## cubic MoZn₇ intermetallic (space group Fm3̄m, cubic)
RPBE//rev-vdW-DF2 results
remark: not checked against measurements
energy of formation: 0.00 eV per atom

## amorphous mixed oxide of indium, gallium and zinc in the atomic proportions 1:3:6, O atom (neighbours Ga at 1.84 Å (which has 4 O), Zn at 2.00 Å (4 O), Zn at 2.03 Å (4 O), Zn at 2.04 Å (5 O)), defect-free, quenched sample 1, 1 eV broadening, energy scale calibrated to ZnO's measured peak
LAK with a full core hole on r²SCAN geometries results
remark: such values missed their lab check; a learned potential made the glass
onset of the O K-edge absorption (where the cross-section reaches 0.25 Mb): 532.54 eV
centroid of the O K-edge absorption (over 528 to 548 eV): 538.63 eV
peak energy of the O K-edge absorption (the only peak): 537.1 eV

## bare (110) face of molybdenum, reaction [C4H9S]* + Mo(CO)6 → [C4H9S]Mo(CO)5* + CO at a full inhibitor layer of butanethiol (bound by BuSH → C4H9S* + ½ H2; 5.9 per nm²), less one molecule per cell,, 1.54 nm² cell, gas at 10 Pa
transition-state theory on rev-vdW-DF2//r²SCAN+rVV10 results
remark: not checked against measurements; from a constrained structure, not a true saddle; with estimated vibrations
log10 of the rate constant of the reaction from the adsorbed state in s⁻¹ (250 °C): -13.4

## baddeleyite (ZrO₂), copper-on-zirconium substitution (Cu(Zr)), charge 0, spin 1/2, about C1 symmetry, nucleus: Zr with 7 O at 2.05 to 2.28 Å, 2.11 Å from the atom with the most spin
HSE06 results
remark: hardly checked against measurements for such a metal; the isotropic part is numerically unsure by about 3 MHz; the isotropic part lacks core polarization
principal ⁹¹Zr hyperfine value (smallest in size): 10.4 MHz
principal ⁹¹Zr hyperfine value (middle in size): 11.4 MHz
principal ⁹¹Zr hyperfine value (largest in size): 12.7 MHz